First-principles data

MoVS4 in P-6m2 | rev-vdW-DF2 | near-Fermi-level density of states (DOS, window half-width ≈ 0.2 eV) 0.344 states/eV per atom | near-E_F spin polarization -32.91 % | largest local magnetic moment (spin contribution) 0.649 μ_B
FePtNi in No. 156, +3% (0001) biaxial strain, out-of-plane dimension fixed | DFT (PBEsol) | near-Fermi-level density of states (DOS, window half-width ≈ 0.2 eV) 0.943 states/eV per atom | Fermi-surface average of v_F 3.697 10⁵ m/s | near-E_F spin polarization -60.34 % | largest local magnetic moment (spin contribution) 2.897 μ_B | elastic strain energy 34.21 meV atom⁻¹ | mean in-plane stress (negative in compression) 14.06 GPa
SiC in No. 187 | revPBE+D3(BJ) | near-Fermi-level density of states (DOS, window half-width ≈ 0.2 eV) 0.285 states/eV per atom | Fermi-surface average of v_F 10.73 10⁵ m/s
MoNbN2 in No. 187 | DFT (PBEsol) | near-Fermi-level density of states (DOS, window half-width ≈ 0.2 eV) 0.454 states/eV per atom | Fermi-surface average of v_F 3.886 10⁵ m/s
Ni2GeSi in No. 31, uniaxial [100] strain of +2%, laterally clamped | r2SCAN meta-GGA | near-Fermi-level density of states (DOS, window half-width ≈ 0.2 eV) 0.265 states/eV per atom
MgFeO3 in No. 148, +2% strain applied along the [0001] axis | DFT-LDA | near-Fermi-level density of states (DOS, window half-width ≈ 0.2 eV) 0.562 states/eV per atom | near-E_F spin polarization -100 % | largest local magnetic moment (spin contribution) 1.660 μ_B
NbCrAlC in No. 186 | DFT (PBEsol) | near-Fermi-level density of states (DOS, window half-width ≈ 0.2 eV) 0.539 states/eV per atom
LiTl3Ga3Bi in No. 99, +1.2% shear deformation between [110] and [001] | DFT (PBEsol) (remark: doubtful) | near-Fermi-level density of states (DOS, window half-width ≈ 0.2 eV) 0.264 states/eV per atom
Ta2VMn in No. 10, +2% isotropic strain within the (001) plane | DFT-LDA | near-Fermi-level density of states (DOS, window half-width ≈ 0.2 eV) 0.913 states/eV per atom | Fermi-surface average of v_F 4.008 10⁵ m/s | elastic strain energy 10.70 meV atom⁻¹ | mean in-plane stress (negative in compression) 6.156 GPa
YSb2 in No. 191 | vdW-DF2 (remark: doubtful) | near-Fermi-level density of states (DOS, window half-width ≈ 0.2 eV) 0.902 states/eV per atom | Fermi-surface average of v_F 5.316 10⁵ m/s
In4C2Sn in No. 160, +1.5% isotropic strain within the (0001) plane | rev-vdW-DF2 | near-Fermi-level density of states (DOS, window half-width ≈ 0.2 eV) 0.329 states/eV per atom | elastic strain energy 3.159 meV atom⁻¹ | mean in-plane stress (negative in compression) 1.531 GPa
Cd2SSe in P4/mmm | MS2 (remark: doubtful) | near-Fermi-level density of states (DOS, window half-width ≈ 0.2 eV) 0.035 states/eV per atom
Ge2SbGaTe5 in No. 156, +2.4% isotropic strain within the (0001) plane | DFT-LDA (remark: doubtful) | near-Fermi-level density of states (DOS, window half-width ≈ 0.2 eV) 0.239 states/eV per atom
ReSTe in No. 160 | PBE+D3(BJ) | near-Fermi-level density of states (DOS, window half-width ≈ 0.2 eV) 0.740 states/eV per atom | Fermi-surface average of v_F 3.249 10⁵ m/s
ZrTaSi2 in P21/m, -0.8% uniaxial strain along [001] | DFT (PBE) | near-Fermi-level density of states (DOS, window half-width ≈ 0.2 eV) 0.457 states/eV per atom | elastic strain energy 0.559 meV atom⁻¹ | stress along the uniaxial loading direction (positive for tension) -1.450 GPa
NbZrO4 in No. 115 | DFT (PBE) | near-Fermi-level density of states (DOS, window half-width ≈ 0.2 eV) 0.651 states/eV per atom
Nb2RuPt in No. 123 | rev-vdW-DF2 (remark: doubtful) | near-Fermi-level density of states (DOS, window half-width ≈ 0.2 eV) 0.784 states/eV per atom
InAlO3 in Pm-3m | BLYP | near-Fermi-level density of states (DOS, window half-width ≈ 0.2 eV) 0.273 states/eV per atom
PbSi5 in P3m1 | DFT (PBEsol) | near-Fermi-level density of states (DOS, window half-width ≈ 0.2 eV) 0.161 states/eV per atom | arithmetic mean of the Voigt and Reuss shear moduli 36.40 GPa | E_Hill 93.18 GPa | C11 119.6 GPa | C12 50.51 GPa | C13 38.64 GPa
TiS2 in No. 164, uniaxial [11-20] strain of +2.25%, laterally clamped | PBE+D3(BJ) (remark: doubtful) | near-Fermi-level density of states (DOS, window half-width ≈ 0.2 eV) 0.161 states/eV per atom
AuCo4In3 in No. 187, at p = 5 GPa | DFT (PBEsol) | near-Fermi-level density of states (DOS, window half-width ≈ 0.2 eV) 0.975 states/eV per atom | near-E_F spin polarization -62.51 % | largest local magnetic moment (spin contribution) 1.853 μ_B
SrIn2Ag in P4/mmm, +3% uniaxial strain along [100] | DFT (PBE) | near-Fermi-level density of states (DOS, window half-width ≈ 0.2 eV) 0.385 states/eV per atom | Fermi-surface average of v_F 6.440 10⁵ m/s | stress along the uniaxial loading direction (positive for tension) 0.953 GPa
Pb2ZrNbO6 in No. 123 | LAK | near-Fermi-level density of states (DOS, window half-width ≈ 0.2 eV) 0.418 states/eV per atom
NaSb in No. 123 | DFT (PBEsol) | near-Fermi-level density of states (DOS, window half-width ≈ 0.2 eV) 0.305 states/eV per atom | Fermi-surface average of v_F 11.76 10⁵ m/s